First-principles data

At the scalar-relativistic r2SCAN level, an isolated pair of neutral Ge and Rh atoms (lowest electronic state found, spin-unrestricted) shows a ⟨S^2⟩ at 1.3 Å separation of 0.75, a ⟨S^2⟩ at 1.4 Å separation of 0.75, a ⟨S^2⟩ at 1.5 Å separation of 0.75, a ⟨S^2⟩ at 1.6 Å separation of 0.75, a ⟨S^2⟩ at 1.8 Å separation of 0.76 and a ⟨S^2⟩ at 2 Å separation of 0.76.
According to scalar-relativistic r2SCAN, an isolated system of one neutral germanium atom and one neutral cadmium atom (lowest electronic state found, spin-unrestricted) (remark: the basis may hold a barely bound electron too tightly) has a ⟨S^2⟩ at 0.35 Å separation of 1.00.
According to scalar-relativistic r2SCAN, an isolated system of one neutral gallium atom and one neutral mercury atom (lowest electronic state found, spin-unrestricted) has a ⟨S^2⟩ at 2.4 Å separation of 0.76 and a ⟨S^2⟩ at 2.6 Å separation of 0.76.
At the scalar-relativistic r2SCAN level, an isolated pair of neutral Br and La atoms (lowest electronic state found, spin-unrestricted) shows a ⟨S^2⟩ at 0.7 Å separation of 0.95, a ⟨S^2⟩ at 0.8 Å separation of 0.00, a ⟨S^2⟩ at 0.9 Å separation of 0.00, a ⟨S^2⟩ at 1 Å separation of 0.00, a ⟨S^2⟩ at 1.1 Å separation of 0.00 and a ⟨S^2⟩ at 1.2 Å separation of 2.03.